First-principles data

crystal & case & functional & remark & result \\
\hline
otherwise H-passivated Si(001)-2×1 surface with non-rebonded SB steps & reaction SiH2CH3* + H* → SiH2* + CH4(g) (elimination from an adsorbed fragment; the group's CH3 leaves with the other site's H) at two neighbouring atoms of a step's edge (Si-SiH2CH3 and Si-H), 4.73 nm² simulation cell & HSE06-D3(BJ)//r²SCAN+rVV10 with a ωB97M-V cluster correction & not checked against measurements & activation energy E$_{a}$ 3.09 eV \\
Ge monolayer on Si(001)-(2×1), bare except at the reaction site & reaction SiH2Cl* → SiHCl* + H* (decomposition of an adsorbed fragment; the group's H moves to a surface Ge atom that is three or more bonds from its site, and its Si atom bonds to a surface Ge atom that is three or more bonds from its site) at the two atoms of one dimer (Ge-SiH2Cl and Ge-Cl), 2.36 nm² simulation cell & RPBE//r²SCAN+rVV10 & r2SCAN+rVV10 missed its lab check on barriers; a lower path may exist; a state with two lone dangling bonds may have a lower, spin-polarized form & activation energy E$_{a}$ 2.35 eV \\
amorphous Al2O3 with 7.2 OH per nm² & reaction O-[C4H12NSi]* + Mo(NtBu)2(NMe2)2 → O-Mo(NtBu)2(NMe2)* + [C4H12NSi]NMe2 (Mo(NtBu)2(NMe2)2 = bis(tert-butylimido)bis(dimethylamido)molybdenum) at a full inhibitor layer of bis(dimethylamino)dimethylsilane (bound by SiMe2(NMe2)2 + H* → SiC4H12N* + C2H7N; 1.8 per nm²), 1.11 nm² cell & HSE06-D3(BJ)//r²SCAN+rVV10 & not checked against measurements; a higher saddle may lie on the way; an unconfirmed saddle; crowded by its periodic images; one patch of a glass that a learned potential made; the slab has a lower form & ΔE‡ (from the adsorbed state) 3.70 eV \\
amorphous HfO$_{2}$ with 6.7 OH/nm² & reaction O-H* + SnCl4 → O-SnCl3* + HCl, 1.19 nm² periodic slab model & optB88-vdW//r²SCAN+rVV10 & r2SCAN+rVV10 missed its lab check on barriers; a lower path may exist; one patch of a glass that a learned potential made; the saddle may be that of another motion & ΔE‡ (from the adsorbed state) 1.36 eV; E$_{TS}$ relative to the separated reactants -0.60 eV \\